Computed values

crystal	symmetry	case	theory	remark	result
Y2Ni3Si5	Ibam	(021) surface, ending in Y2Ni3Si5 over Y2Ni3Si5	r²SCAN	-	surface energy per unit area 1.54 J m⁻²
C<sub>8</sub>H<sub>6</sub>FKO<sub>3</sub>	#14	-	r2SCAN+rVV10	-	exfoliation energy normalised by in-plane area 10.9 meV/Å^2; exfoliation energy 7 meV atom⁻¹; E<sub>exf</sub> (unrelaxed layer) 13.7 meV/Å^2; monolayer IP 6.40 eV; χ (monolayer) 2.54 eV
GeO2	-	Y migration by the vacancy mechanism, rutile, on Ge's site, paired with a vacancy of Ge, charge -5	r²SCAN	The guest and the vacancy have formal charges of one sign, so they may repel, and be kept together only by the definition; this method missed its lab check	migration barrier in the (1 1 0) plane 2.62 eV
güggenite (Cu<sub>2</sub>MgO<sub>3</sub>)	-	(001) facet, terminated by Mg over O and 2 Cu, from the bulk band edges	HSE06	-	valence band maximum below the vacuum level 4.62 eV
CaNi<sub>2</sub>Ge<sub>2</sub>	#139	(101) facet, terminated by Ni over Ge	r²SCAN	-	work function φ 4.87 eV
α-zinc pyrovanadate	-	antisite Zn on the vanadium sublattice (Zn<sub>V</sub>), in the growth regime where the defect forms most readily	r2SCAN with HSE06 band edges	further charges may be stable	formation energy at the VBM for charge state +3 1.38 eV; formation energy at the VBM for charge state +2 1.32 eV; formation energy at the VBM for charge state +1 2.88 eV; formation energy at the VBM for charge state 0 4.63 eV; formation energy at the VBM for charge state -1 6.80 eV; formation energy at the VBM for charge state -2 8.96 eV
Ba2Ag	I4/mmm	-	r2SCAN+rVV10	-	overall nucleus-to-nucleus thickness of the 2D sheet 3.86 Å; monolayer strain on release from the crystal -1.1 %; d<sub>interlayer</sub> (bulk) 7.60 Å; closest atomic contact between neighboring layers 4.73 Å
La<sub>2</sub>Rh<sub>3</sub>Sn<sub>5</sub>	#72	(110) facet, terminated by RhSn over 2 Sn	r²SCAN	-	work function φ 4.39 eV
orthorhombic dimolybdenum carbide	-	dilute N incorporated on the C sublattice (N<sub>C</sub>)	r²SCAN	with a chemical potential of -0.4 eV for the replaced atom	solution enthalpy referenced to the pure solute element -0.91 eV
CdICl	#11	-	r2SCAN+rVV10	-	monolayer IP 6.72 eV; χ (monolayer) 3.33 eV; overall nucleus-to-nucleus thickness of the 2D sheet 3.61 Å; d<sub>interlayer</sub> (bulk) 6.72 Å; closest atomic contact between neighboring layers 3.93 Å
B-niobia	#15	O monovacancy (V<sub>O</sub>), 8f site at (0.11, 0.45, 0.97)	DD-RSH-CAM	further charges may be stable	PL FWHM (300 K, hole capture, initial charge +1) 0.76 eV
Zn<sub>3</sub>BeO<sub>4</sub>	#31	Li incorporated on the Zn sublattice (Li<sub>Zn</sub>), Wyckoff site 2a, (x, y, z) = (0, 0.15, 0), atomic chemical potentials minimizing the defect formation energy	r2SCAN with HSE06 band edges	further charges may be stable	defect formation energy E^f for a mid-gap Fermi level 0.38 eV
Ge<sub>7</sub>Si<sub>9</sub>	#1	(10-4) facet, terminated by Ge<sub>3</sub>Si<sub>5</sub> over Ge<sub>4</sub>Si<sub>4</sub>, from the bulk band edges	HSE06	-	valence band maximum below the vacuum level 5.07 eV
BaNi<sub>2</sub>Ge<sub>2</sub>	#139	(101) facet, terminated by half a layer of Ba over Ni	r²SCAN	-	Δz of surface Ba (positive away from the slab center) -0.21 Å
La<sub>3</sub>CuO<sub>2</sub>S<sub>3</sub>	#62	(100) facet, terminated by S over LaO, from the bulk band edges	r²SCAN	-	CBM depth below vacuum 3.48 eV
Y2CuFeO6	P21/c	(11-3) surface, ending in O over 3 O	r2SCAN+U	-	on-site magnetic moment μ of the outermost Cu atoms 0.10 μB; on-site magnetic moment μ of the outermost Fe atoms 3.65 μB
monoclinic yttrium(III) oxide	#12	neutral O monovacancy (V<sub>O</sub>), Wyckoff 2a, (x, y, z) = (0, 0, 0), O-rich chemical potentials	r²SCAN	-	formation enthalpy 6.79 eV
MgZn<sub>3</sub>S<sub>4</sub>	#121	Li incorporated on the Mg sublattice (Li<sub>Mg</sub>), in the growth regime where the defect forms most readily	r2SCAN with HSE06 band edges	-	formation energy at the VBM for charge state +1 0.84 eV; formation energy at the VBM for charge state 0 1.06 eV; formation energy at the VBM for charge state -1 1.69 eV
titania-II	#60	Ti self-interstitial (Ti<sub>i</sub>), in the growth regime where the defect forms most readily	r2SCAN with HSE06 band edges	further charges may be stable	defect formation energy E^f for a mid-gap Fermi level -3.53 eV
Sr2Sb2O5	Pnma	(100) surface, ending in O over 2 Sb, from the bulk band edges	HSE06	-	CBM depth below vacuum 2.47 eV
Sr<sub>3</sub>Si<sub>2</sub>As<sub>4</sub>	#15	neutral Sr monovacancy (V<sub>Sr</sub>), in the strontium-rich limit, 4e position at fractional coordinates 0, 0.81, 0.25	r2SCAN+rVV10	-	formation enthalpy 5.34 eV
Ba5Sb4	Cmce	Ge on Sb's site, site 8f at 0 0.11 0.61	r2SCAN+rVV10 with HSE06 band edges	further charges may be stable	number of unpaired electrons in the 0 charge state 1; number of unpaired electrons in the -1 charge state 0.00
YAl2	Fd-3m	(100) surface, ending in Y over 2 Al	r²SCAN	-	work function φ 2.88 eV
Ta<sub>2</sub>Pt<sub>3</sub>Se<sub>8</sub>	#55	antisite Ta on the Pt sublattice (Ta<sub>Pt</sub>), Wyckoff site 2a, (x, y, z) = (0, 0, 0), atomic chemical potentials minimizing the defect formation energy	r2SCAN with HSE06 band edges	-	formation energy at the VBM for charge state +3 -0.05 eV; formation energy at the VBM for charge state +2 0.06 eV; formation energy at the VBM for charge state +1 0.61 eV; formation energy at the VBM for charge state 0 1.74 eV